Simulation summary

When a configurationally random alloy of CdS0.75Se0.25 (P63mc) is calculated with r²SCAN+rVV10, the formation energy is -0.77 eV/atom.